Calculated properties

Crystal  Space group  Case  Method  Remark  Result
ordered Cd0.75Hg0.25TlCl  I-42m  (001) plane strained biaxially by -1.2%  DFT-HSE06  -  volume 31.0 Å³ per atom
Hf2TiN  Immm  -  DFT-HSE06  -  volume 16.2 Å³ per atom
TaRuAgNi  Pmmm  -  DFT-HSE06  -  density of states within about 0.2 eV of the Fermi level 0.156 states/eV per atom; mean Fermi velocity 4.441 10⁵ m/s
Cd3WN4  I-42m  -  DFT-PBEsol  doubtful: two programs disagree under PBEsol  lattice thermal conductivity along the c axis at 300 K 11.57 W/(m K)
ordered Mg0.8Zn0.2O  I4/mmm  under 9 GPa pressure  PET-OMat-S (machine-learned potential)  -  mean lattice thermal conductivity at 300 K 23.55 W/(m K); lattice thermal conductivity across the c axis at 300 K 26.74 W/(m K); mean lattice thermal conductivity at 300 K with a single isotope of each element 24.89 W/(m K)
hexagonal TiB2  -  -1.5% [11-20] uniaxial strain  WC  -  density of states within about 0.2 eV of the Fermi level 0.135 states/eV per atom
ZrGeS3Se  Cmc2_1  -  r2SCAN+D3(BJ)  -  energy of formation -1.06 eV per atom
Cd2AgAlTe4  I-42m  using the Mg2AgAlTe4 cell parameters  DFT-r2SCAN  -  computed smallest direct gap 1.459 eV
Tl2SeI4  I4/mmm  -  DFT (LDA)  -  volume 36.6 Å³ per atom
Sn2ZrS4Te2  P3m1  -  rVV10  without LO-TO splitting  top optical phonon 303 cm⁻¹
MoW2N3  R32  -  DFT-PBEsol  -  energy of formation -0.37 eV per atom
Ba2MgIn3  Cm  under 0.5 GPa pressure  DFT-PBEsol  -  lowest optical phonon at the zone centre (negative if imaginary) 58.84 cm⁻¹